First-principles data

With PBEsol, we obtain for Ca4SbAsSe in P3m1 (remark: doubtful: the cell and its end members may not have kept one structure) an enthalpy of mixing ΔH_mix from the P-6m2 end members Ca4Sb2Se and Ca4As2Se of 0.734 meV atom⁻¹.